According to rev-vdW-DF2, the surface reaction Rh(hfac)(CO)2* -> Rh(hfac)(CO)* + CO* over the (211) facet of Rh precovered with 5.6 Al per nm² (1.78 nm² cell, hfac: hexafluoroacetylacetonate) (remark: this method missed its lab check on clean surfaces' barriers; it may split as it lands) has an activation barrier from the adsorbed reactant of 0.25 eV.

At the r2SCAN+rVV10//rev-vdW-DF2 level, the reaction Ru(PhEt)(chd)* → Ru(cyclo[CH2CHCHCHCHCH])(PhEt)* + H* on Ru(10-15) precovered with 5.9 CO per nm² (1.69 nm² cell, PhEt: ethylbenzene, chd: 1,3-cyclohexadiene) (remark: the same calculation in rev-vdW-DF2 missed its lab check on clean surfaces' barriers; a bond is so stretched that an adsorbate may be little more than its pieces; an adsorbate's ring lies on the surface, and has nearly left its metal) shows an activation barrier from the adsorbed reactant of 0.38 eV.

At the rev-vdW-DF2 level, the reaction Mo(PhMe)2* → Mo(cyclo[C(CH2)CHCHCHCHCH])(PhMe)* + H* on Mo(110) precovered with 9.1 H per nm² (1.75 nm² surface supercell) (remark: this method missed its lab check on clean surfaces' barriers) shows an activation barrier from the adsorbed reactant of 0.27 eV and an energy of the transition state less that on the clean surface, both relative to the gas of 0.18 eV.